DFT results

A cobalt-on-rhodium substitution (CoRh) in In2LaRh (Cmcm, #63) (1/8 substitution) was studied in HSE, where its mean density of states in a window of roughly ±0.4 eV centred on E_F equals 0.360 states/eV per atom.
Al5CoNiRu3 (P4mm, #99) was studied in GGA-PBEsol, where its frequency of the lowest Γ-point optical mode (negative values denote imaginary frequencies) equals 85.12 cm⁻¹.